r²SCAN+rVV10 gives SbSiTe3 (R-3) (at 300 K) a lattice thermal conductivity along the a axis within a single 100 nm grain of 1.9 W/mK, a κ_L ∥ b (within one 100 nm grain) of 1.9 W/mK and a κ_L ∥ c (within one 100 nm grain) of 0.44 W/mK.